Compound & System & Functional & Remark & ¹⁷O quadrupolar coupling constant C_Q [MHz] & Quadrupolar asymmetry parameter η_Q \\
\hline
amorphous InGaZnO4 (cooled at 270 K/ps) & O atom (bonded to 1 In and 3 Zn; 3.99 Å from the defect) at an O vacancy holding one H (charge -1; as H on metal; the missing O was bonded to 1 In and 3 Zn; nearest metals In at 1.6 Å, In at 1.8 Å, Zn at 2.0 Å, Zn at 3.6 Å and In at 3.9 Å) & r2SCAN & such values missed their lab check; a learned potential made the glass; metals trap two of the electrons, and in HSE06 such forms are almost never as stable as charge +1; includes a lasting rearrangement of the glass & 2.10 & 0.03 \\